DFT results

When Pb$_{4}$GeSn$_{3}$ [Amm2, #38] is calculated with PBEsol, the bulk modulus is 36 GPa.
When MgLaAgSi$_{2}$ [F222, #22] is calculated with PBEsol, the volume is 19.8 Å³/atom.
When BiMoN3 [Cmcm] (-1% biaxial strain in the (001) plane) is calculated with r2SCAN, the energy relative to the unstrained cell is 2.032 meV/atom and the mean in-plane stress, positive in tension is -2.305 GPa.
We ran TPSS on MgAs$_{2}$P$_{2}$ [P2$_{1}$/c, #14] and found that its energy of mixing from MgP4 and MgAs4 in the P21/c structure is 43.13 meV/atom.
When ScLiSSe [R3m] is calculated with PBEsol, the volume is 20.6 Å³/atom.
When Ag$_{2}$GaAlS$_{4}$ [I$\bar{4}$, #82] is calculated with PBEsol, the bulk modulus is 74 GPa.
When Ti$_{8}$Mo$_{2}$NiPt [I4/mmm, #139] ((100) biaxial strain, ε = -0.75%) is calculated with PBEsol, the volume is 15.2 Å³/atom.
When Al2CO [R-3m] (+1% biaxial strain in the (11-20) plane) is calculated with HSE06, the lattice constant c is 29.51 Å, the density is 3.401 g/cm³, the mean distance to the nearest neighbour is 1.958 Å, the shortest distance from C to its first shell of neighbours is 1.934 Å, the longest distance from C to its first shell of neighbours is 2.224 Å and the strain normal to the (11-20) plane is -0.511 %. In the lab, unstrained Al2CO (wurtzite type, P63mc) shows a density of 3.09 g/cm³ (X-ray density, x-ray diffraction).